Calculated properties

When a neutral Cr-site vacancy (V_Cr) in O3-type NaCrO2 (28-atom cell, μ_i = μ_i(pure element)) is calculated with r²SCAN (remark: not the ground state; doubtful), the E_f is 5.64 eV.
When a neutral Be-on-Zn antisite (Be_Zn) in BeZnS2 (#156) (in-plane strain: -3% biaxial, plane: (0001), cell size: 36 atoms, μ_i = μ_i(pure element)) is calculated with MACE-MPA-0 (machine-learned potential), the E_f is -0.91 eV.
When a neutral In-on-Sc antisite in ScInGa2O6 (R3) (40-atom cell, from the pure elements) is calculated with SevenNet-l3i5 (machine-learned potential), the E_f is 4.89 eV.
When a neutral Nb vacancy in rock-salt NbC (Fm-3m) (54-atom cell, C-rich) is calculated with GGA-PBEsol (remark: doubtful), the E_f is 3.43 eV.
When a neutral Pd vacancy in ThCr2Si2-type BaPd2As2 (I4/mmm) (25-atom cell, from the pure elements) is calculated with GGA-PBE, the E_f is 0.83 eV.
We ran GGA-PBEsol on a neutral Sn-on-Ge antisite (Sn_Ge) in SnGeSi6 (#111) (32-atom cell, μ_i = μ_i(pure element)) and found that its E_f is 0.33 eV.
We ran PET-MAD-S 1.6 (machine-learned potential) on a neutral Zn-on-Te antisite (4-fold site) in Hg2ZnTe3 (C2) (under -2% of biaxial strain in the (100) plane (on the ordered crystal's own axes), 24-atom cell, from the pure elements) and found that its E_f is 1.36 eV.
We ran WC on a neutral F interstitial in SrAgAs (P63/mmc) (24-atom cell, from the pure elements) (remark: doubtful: it includes the strain energy of another functional's geometry) and found that its E_f is -3.69 eV.
We ran PET-OMat-S (machine-learned potential) on a neutral In vacancy in InGaP2 (P3m1) (36-atom cell, from the pure elements) and found that its E_f is 3.65 eV.
We ran GGA-PBEsol on a neutral Al-site vacancy (V_Al) (site 1 of 3) in Al6P5N (#157) (36-atom cell, μ_i = μ_i(pure element)) (remark: doubtful) and found that its E_f is 5.18 eV.
We ran GGA-PBE on a neutral W-on-Mo antisite (W_Mo) in WMoS2Te2 (#156) (24-atom cell, μ_i = μ_i(pure element)) (remark: doubtful: it includes the strain energy of another functional's geometry) and found that its E_f is 0.40 eV.
We ran PBE+D3(BJ) on a neutral S vacancy in HfZrSSe3 (P3m1) (under +0.75% of biaxial strain in the (0001) plane, 24-atom cell, from the pure elements) and found that its E_f is 4.02 eV.